Ruddlesden–Popper Sr3Ti2O7 by r²SCAN -> degree of elongation of the equilibrium particle shape 1, flatness of the minimum-surface-energy crystal shape 1.33, percentage area of the main crystallographic form in the equilibrium habit 40 %, surface energy weighted by Wulff facet area fractions 0.966 J/m2, E_f of a 5 nm nanoparticle -3.288 eV per atom, ECS sphericity 0.88
YBe3As3 (space group R-3) by r2SCAN+rVV10 -> degree of elongation of the equilibrium particle shape 1.05, flatness of the minimum-surface-energy crystal shape 1, percentage area of the main crystallographic form in the equilibrium habit 58 %, surface energy weighted by Wulff facet area fractions 0.742 J/m2, E_f of a 5 nm nanoparticle -0.549 eV per atom, ECS sphericity 0.89
Sc5Hf3N8 (space group R-3m) by r²SCAN -> degree of elongation of the equilibrium particle shape 1, flatness of the minimum-surface-energy crystal shape 1, percentage area of the main crystallographic form in the equilibrium habit 100 %, surface energy weighted by Wulff facet area fractions 1.563 J/m2, E_f of a 5 nm nanoparticle -1.987 eV per atom, ECS sphericity 0.81
TaCo2B2 (space group I4/mmm) by r²SCAN -> degree of elongation of the equilibrium particle shape 1, flatness of the minimum-surface-energy crystal shape 1.05, percentage area of the main crystallographic form in the equilibrium habit 45 %, surface energy weighted by Wulff facet area fractions 3.191 J/m2, E_f of a 5 nm nanoparticle -0.262 eV per atom, ECS sphericity 0.95
Sc4TiN4 (space group I4/m) by r²SCAN -> degree of elongation of the equilibrium particle shape 1, flatness of the minimum-surface-energy crystal shape 1.07, percentage area of the main crystallographic form in the equilibrium habit 63 %, surface energy weighted by Wulff facet area fractions 1.46 J/m2, E_f of a 5 nm nanoparticle -1.719 eV per atom, ECS sphericity 0.83
Cd2SnGeAs4 (space group I-4) by r2SCAN+rVV10 -> degree of elongation of the equilibrium particle shape 1, flatness of the minimum-surface-energy crystal shape 1.009, percentage area of the main crystallographic form in the equilibrium habit 32 %, surface energy weighted by Wulff facet area fractions 0.73 J/m2, E_f of a 5 nm nanoparticle -0.004 eV per atom, ECS sphericity 0.96
Na3AuO (space group Pm-3m) by r²SCAN -> degree of elongation of the equilibrium particle shape 1, flatness of the minimum-surface-energy crystal shape 1, percentage area of the main crystallographic form in the equilibrium habit 99 %, surface energy weighted by Wulff facet area fractions 0.434 J/m2, E_f of a 5 nm nanoparticle -0.842 eV per atom
Yb2MgS4 (space group Fd-3m) by r2SCAN+rVV10 (remark: with most of the surface rearranged) -> degree of elongation of the equilibrium particle shape 1, flatness of the minimum-surface-energy crystal shape 1, percentage area of the main crystallographic form in the equilibrium habit 100 %, surface energy weighted by Wulff facet area fractions 0.659 J/m2, E_f of a 5 nm nanoparticle -1.804 eV per atom, ECS sphericity 0.92
Ba7Ti2Nb4O21 (space group R-3m) by r²SCAN -> degree of elongation of the equilibrium particle shape 1, flatness of the minimum-surface-energy crystal shape 1.45, percentage area of the main crystallographic form in the equilibrium habit 29 %, surface energy weighted by Wulff facet area fractions 0.89 J/m2, E_f of a 5 nm nanoparticle -3.166 eV per atom, ECS sphericity 0.92
Y4ZrN5 (space group I4/m) by r²SCAN -> degree of elongation of the equilibrium particle shape 1, flatness of the minimum-surface-energy crystal shape 1.035, surface energy weighted by Wulff facet area fractions 1.21 J/m2, E_f of a 5 nm nanoparticle -1.809 eV per atom, ECS sphericity 0.81
Tl3LaO6 (space group P21/m) by r²SCAN -> degree of elongation of the equilibrium particle shape 1.1, flatness of the minimum-surface-energy crystal shape 1, percentage area of the main crystallographic form in the equilibrium habit 30 %, surface energy weighted by Wulff facet area fractions 0.81 J/m2, E_f of a 5 nm nanoparticle -1.389 eV per atom, ECS sphericity 0.91
Li2SnS3 (space group C2/c) by r2SCAN+rVV10 -> degree of elongation of the equilibrium particle shape 1, flatness of the minimum-surface-energy crystal shape 1.11, percentage area of the main crystallographic form in the equilibrium habit 41 %, surface energy weighted by Wulff facet area fractions 0.548 J/m2, E_f of a 5 nm nanoparticle -0.986 eV per atom, ECS sphericity 0.90
Ba2PdO4 (space group I4/mmm) by r²SCAN -> degree of elongation of the equilibrium particle shape 1, flatness of the minimum-surface-energy crystal shape 1.567, percentage area of the main crystallographic form in the equilibrium habit 47 %, surface energy weighted by Wulff facet area fractions 0.64 J/m2, E_f of a 5 nm nanoparticle -1.886 eV per atom, ECS sphericity 0.83
HoPt8 (space group I4/mmm) by r²SCAN -> degree of elongation of the equilibrium particle shape 1.01, flatness of the minimum-surface-energy crystal shape 1, percentage area of the main crystallographic form in the equilibrium habit 51 %, surface energy weighted by Wulff facet area fractions 1.71 J/m2, E_f of a 5 nm nanoparticle -0.265 eV per atom, ECS sphericity 0.94
Sc4Ga2O (space group I4/mmm) by r2SCAN+rVV10 -> degree of elongation of the equilibrium particle shape 1, flatness of the minimum-surface-energy crystal shape 1.25, percentage area of the main crystallographic form in the equilibrium habit 28 %, surface energy weighted by Wulff facet area fractions 1.439 J/m2, E_f of a 5 nm nanoparticle -1.158 eV per atom, ECS sphericity 0.94
Sc8MgC5 (space group C2/m) by r²SCAN -> degree of elongation of the equilibrium particle shape 1.09, flatness of the minimum-surface-energy crystal shape 1.11, percentage area of the main crystallographic form in the equilibrium habit 21 %, surface energy weighted by Wulff facet area fractions 1.397 J/m2, E_f of a 5 nm nanoparticle -0.356 eV per atom, ECS sphericity 0.92
Rb2AuCd (space group R3m) by r2SCAN+rVV10 -> degree of elongation of the equilibrium particle shape 1, flatness of the minimum-surface-energy crystal shape 2.815, percentage area of the main crystallographic form in the equilibrium habit 55 %, surface energy weighted by Wulff facet area fractions 0.19 J/m2, E_f of a 5 nm nanoparticle -0.074 eV per atom
Ag4Bi2O5 (space group Pnna) by r²SCAN -> degree of elongation of the equilibrium particle shape 1.61, flatness of the minimum-surface-energy crystal shape 1.26, percentage area of the main crystallographic form in the equilibrium habit 64 %, surface energy weighted by Wulff facet area fractions 0.41 J/m2, E_f of a 5 nm nanoparticle -0.610 eV per atom, ECS sphericity 0.84
MoSi2-type Ti2Zn by r2SCAN+rVV10 -> degree of elongation of the equilibrium particle shape 1, flatness of the minimum-surface-energy crystal shape 1.07, percentage area of the main crystallographic form in the equilibrium habit 29 %, surface energy weighted by Wulff facet area fractions 2.27 J/m2, E_f of a 5 nm nanoparticle 0.099 eV per atom, ECS sphericity 0.97
TaFeSi2 (space group Immm) by r²SCAN -> degree of elongation of the equilibrium particle shape 1.02, flatness of the minimum-surface-energy crystal shape 1.03, percentage area of the main crystallographic form in the equilibrium habit 20 %, surface energy weighted by Wulff facet area fractions 2.208 J/m2, E_f of a 5 nm nanoparticle -0.210 eV per atom, ECS sphericity 0.97
C40 vanadium disilicide (space group P6422) by r²SCAN -> degree of elongation of the equilibrium particle shape 1.06, flatness of the minimum-surface-energy crystal shape 1, percentage area of the main crystallographic form in the equilibrium habit 48 %, surface energy weighted by Wulff facet area fractions 2.107 J/m2, E_f of a 5 nm nanoparticle -0.258 eV per atom, ECS sphericity 0.96
Ti5Al2C3 (space group R-3m) by r²SCAN -> degree of elongation of the equilibrium particle shape 1.06, flatness of the minimum-surface-energy crystal shape 1, percentage area of the main crystallographic form in the equilibrium habit 40 %, surface energy weighted by Wulff facet area fractions 2.179 J/m2, E_f of a 5 nm nanoparticle -0.609 eV per atom, ECS sphericity 0.91
ThSc2Co (space group Pnma) by r2SCAN+rVV10 -> degree of elongation of the equilibrium particle shape 1.03, flatness of the minimum-surface-energy crystal shape 1.08, percentage area of the main crystallographic form in the equilibrium habit 20 %, surface energy weighted by Wulff facet area fractions 1.503 J/m2, E_f of a 5 nm nanoparticle 0.127 eV per atom, ECS sphericity 0.97
LaMg2Bi2 (space group P-3m1) by r2SCAN+rVV10 -> degree of elongation of the equilibrium particle shape 1, flatness of the minimum-surface-energy crystal shape 1.009, percentage area of the main crystallographic form in the equilibrium habit 38 %, surface energy weighted by Wulff facet area fractions 0.57 J/m2, E_f of a 5 nm nanoparticle -0.504 eV per atom, ECS sphericity 0.95
NiVTe2 (space group Pmna) by r²SCAN -> degree of elongation of the equilibrium particle shape 1.19, percentage area of the main crystallographic form in the equilibrium habit 86.8 %
PbYCuS3 (space group Pnma) by r²SCAN -> degree of elongation of the equilibrium particle shape 1.05, flatness of the minimum-surface-energy crystal shape 1.96, percentage area of the main crystallographic form in the equilibrium habit 35 %, surface energy weighted by Wulff facet area fractions 0.444 J/m2, E_f of a 5 nm nanoparticle -1.221 eV per atom, ECS sphericity 0.84
MgNbPt2 (space group P4/mmm) by r²SCAN -> degree of elongation of the equilibrium particle shape 1, flatness of the minimum-surface-energy crystal shape 1.15, surface energy weighted by Wulff facet area fractions 1.895 J/m2, E_f of a 5 nm nanoparticle -0.570 eV per atom, ECS sphericity 0.94
Ti2SnO6 (space group P-31m) by r²SCAN -> degree of elongation of the equilibrium particle shape 1, flatness of the minimum-surface-energy crystal shape 1.224, percentage area of the main crystallographic form in the equilibrium habit 72 %, surface energy weighted by Wulff facet area fractions 0.99 J/m2, E_f of a 5 nm nanoparticle -2.709 eV per atom, ECS sphericity 0.92
ZrNiGe (space group Pnma) by r²SCAN -> degree of elongation of the equilibrium particle shape 1.04, flatness of the minimum-surface-energy crystal shape 1.06, percentage area of the main crystallographic form in the equilibrium habit 20 %, surface energy weighted by Wulff facet area fractions 1.94 J/m2, E_f of a 5 nm nanoparticle -0.585 eV per atom, ECS sphericity 0.95
Ni9O10 (space group P-1) by r²SCAN -> degree of elongation of the equilibrium particle shape 1.02, flatness of the minimum-surface-energy crystal shape 1.09, percentage area of the main crystallographic form in the equilibrium habit 35 %, surface energy weighted by Wulff facet area fractions 1.091 J/m2, E_f of a 5 nm nanoparticle -1.034 eV per atom, ECS sphericity 0.82
Gd3V2N6 (space group I4/mmm) by r²SCAN -> degree of elongation of the equilibrium particle shape 1, flatness of the minimum-surface-energy crystal shape 1.04, surface energy weighted by Wulff facet area fractions 1.35 J/m2, E_f of a 5 nm nanoparticle -1.398 eV per atom, ECS sphericity 0.94, A({001})/A_total from the Wulff construction 26.8 %
LaNb2Ge2 (space group I4/mmm) by r²SCAN -> degree of elongation of the equilibrium particle shape 1, flatness of the minimum-surface-energy crystal shape 1.24, surface energy weighted by Wulff facet area fractions 1.606 J/m2, E_f of a 5 nm nanoparticle -0.412 eV per atom, ECS sphericity 0.94